Computed values

When the Ir(111) surface under +1.5% strain at 400 °C is calculated with RPBE energies in a Boltzmann average over cells with 0 to 3 CO, the Θ_CO is 0.23 ML.
When Nd1 Te4 Tl1 in P4/nbm, #125 is calculated with r2SCAN+rVV10, the heat of formation is -0.86 eV per atom.